Formula	Symmetry	System	Method	Computed band gap [eV]
tetragonal SrRu2SiAs	I4mm	-	HISS	0.0
monoclinic Al3GaS4Te2	Cm	-	DFT-HSE06	2.9
tetragonal Co-Hf-Ga compound Co2HfGa	P4/mmm	biaxial ε∥ = -1.5%, (001) plane	DFT-HSE06	0.0
monoclinic KSePS	Cc	-	GW (G0W0@r2SCAN)	3.0